DFT results

With r²SCAN, we obtain for Fe3RhO (Pm-3m) an imaginary part of the interband dielectric function at 0.5 eV of 62, an imaginary part of the interband dielectric function at 0.75 eV of 41, an imaginary part of the interband dielectric function at 1 eV of 36, an imaginary part of the interband dielectric function at 1.25 eV of 32, an imaginary part of the interband dielectric function at 1.5 eV of 25 and an imaginary part of the interband dielectric function at 2 eV of 22.

Calculations on Sr2MgGa3Ge4 (P-4m2) with r²SCAN yield an imaginary part of the interband dielectric function at 3 eV of 20 and an imaginary part of the interband dielectric function at 5 eV of 6.6.

Calculations on PrNi2Sb2 (P4/nmm) with r²SCAN yield an imaginary part of the interband dielectric function at 3 eV of 11 and an imaginary part of the interband dielectric function at 5 eV of 8.6.

With r²SCAN, we obtain for Hf5AgSn3 (P63/mcm) an imaginary part of the interband dielectric function at 0.5 eV of 56, an imaginary part of the interband dielectric function at 0.75 eV of 33, an imaginary part of the interband dielectric function at 1 eV of 26, an imaginary part of the interband dielectric function at 1.25 eV of 28, an imaginary part of the interband dielectric function at 1.5 eV of 21 and an imaginary part of the interband dielectric function at 2 eV of 18.

Calculations on MoRuB (Pnma) with r²SCAN yield an imaginary part of the interband dielectric function at 3 eV of 31 and an imaginary part of the interband dielectric function at 5 eV of 12.

Calculations on YMg4 (I4/m) with r²SCAN yield an imaginary part of the interband dielectric function at 3 eV of 12 and an imaginary part of the interband dielectric function at 5 eV of 2.6.

With r²SCAN, we obtain for YbPdH3 (Pm-3m) an imaginary part of the interband dielectric function at 3 eV of 5.3 and an imaginary part of the interband dielectric function at 5 eV of 3.8.

With r2SCAN+rVV10, we obtain for YMgBi2 (P4/nmm) an imaginary part of the interband dielectric function at 3 eV of 20 and an imaginary part of the interband dielectric function at 5 eV of 7.4.

Calculations on Y3Mg2Au3Sn (Amm2) with r²SCAN yield an imaginary part of the interband dielectric function at 3 eV of 12 and an imaginary part of the interband dielectric function at 5 eV of 5.9.

With r²SCAN, we obtain for Ba2Pd6GaGe (C2/m) an imaginary part of the interband dielectric function at 3 eV of 10 and an imaginary part of the interband dielectric function at 5 eV of 4.4.

Calculations on ordered Ba0.5Ca0.5Pt (P-6m2) with r²SCAN yield an imaginary part of the interband dielectric function at 0.5 eV of 76, an imaginary part of the interband dielectric function at 0.75 eV of 33, an imaginary part of the interband dielectric function at 1 eV of 12, an imaginary part of the interband dielectric function at 1.25 eV of 7.5, an imaginary part of the interband dielectric function at 1.5 eV of 7.0 and an imaginary part of the interband dielectric function at 2 eV of 5.5.

Calculations on Sr2AgZn3Si4 (P-4m2) with r²SCAN yield an imaginary part of the interband dielectric function at 3 eV of 20 and an imaginary part of the interband dielectric function at 5 eV of 6.6.